Simulation summary

Calculations on tetragonal BeCd₃N₂O (P4/mmm) with MS1 yield a calculated VBM–CBM gap of 0.00 eV.

With hybrid DFT (HSE06), we obtain for orthorhombic ZrSc₂O (Cmmm) a calculated VBM–CBM gap of 0.00 eV.

With SG4, we obtain for BaGaGeF (P4/nmm) a calculated VBM–CBM gap of 0.00 eV.

With WC, we obtain for orthorhombic ordered CGe₀.₅Si₂.₅ (Pmm2) a calculated VBM–CBM gap of 0.00 eV.